Computed values

DFT-r2SCAN predicts that a tin atom occupying an antimony lattice site (site 1 of 3) in In₂Al₂PSb₃ (#6) (site fraction 1/12) has a lattice constant a of 7.519 Å, a lattice constant b of 4.340 Å, a lattice constant c of 7.669 Å, a mean distance from the doped site to its 4 nearest neighbours of 2.706 Å and a change in volume per atom of -0.309 %.
r²SCAN+D4 gives an arsenic atom occupying a sulfur lattice site in BaAgSF (#129) (site fraction 1/8) (remark: doubtful) a net spin moment of the cell of 0.333 μB and a largest spin moment on one atom of 0.099 μB.
DFT-PBEsol predicts that the TiMoSn (110) surface (#139) (film thickness 6.7 Å) has a theoretical band gap of 0.00 eV.
optB88-vdW predicts that a tantalum atom occupying a titanium lattice site in Heusler TiCo₂Al (site fraction 1/8) has a density of states within about 0.4 eV of the Fermi level of 0.578 states/eV per atom, a spin polarisation near the Fermi level of 41.20 %, a net spin moment of the cell of 9.022 μB and a largest spin moment on one atom of 0.642 μB.
DFT-r2SCAN gives a gold atom occupying an aluminum lattice site in G-phase MnAl₁₂ (8.33% Au doping) a lattice constant a of 7.427 Å, a mean distance from the doped site to its 11 nearest neighbours of 2.781 Å and a change in volume per atom of 0.541 %.
DFT-r2SCAN gives the Rh₆NiAl₅ (010) surface (#65) (film thickness 6.3 Å) (remark: doubtful) a work function of 4.79 eV.
DFT-r2SCAN gives a neutral platinum-on-silver antisite defect (next to 5 Ag and 7 Pt) in Pt₇Ag₅ (#25) (36-atom host supercell) a mean outward shift of the defect site's first shell of neighbours of -0.014 Å and a largest shift of a host atom of 0.052 Å.
DFT-r2SCAN predicts that a ruthenium atom occupying an iridium lattice site in La₂MnIr₃ (#166) (site fraction 1/12) has a lattice constant a of 5.649 Å, a lattice constant c of 12.43 Å, a mean distance from the doped site to its 12 nearest neighbours of 2.961 Å and a change in volume per atom of -0.061 %.